DFT results

Cd12Hg5GeSe6S12 (space group P1), (2-11)-oriented surface by r2SCAN+rVV10 → surface energy 0.41 J m⁻²
TmRhGe (thulium rhodium germanide) (space group Pnma), (201)-oriented surface by r2SCAN → surface energy 1.58 J m⁻²
Zr-W-Mo-Re compound Zr4W3Mo3Re2 (space group C2/m), (11-2)-oriented surface by r2SCAN → surface energy 3.08 J m⁻²
Ta2WC3 (tantalum tungsten carbide) (space group P-3m1), (10-13)-oriented surface by r2SCAN → surface energy 1.80 J m⁻²
GaCo3FeTi2Ge (space group P3m1), (11-20)-oriented surface by r2SCAN → surface energy 2.07 J m⁻²
KAgSnTe2 (potassium silver tin telluride) (space group Pnma), (102)-oriented surface by r2SCAN+rVV10 (remark: may be polar) → surface energy 0.34 J m⁻²
Sr2Ca3Cr2O7 (strontium calcium chromium oxide) (space group Immm), (110)-oriented surface by r2SCAN → surface energy 0.98 J m⁻²
HoOF (space group Pnma), (101) surface by r2SCAN → surface energy 1.03 J m⁻²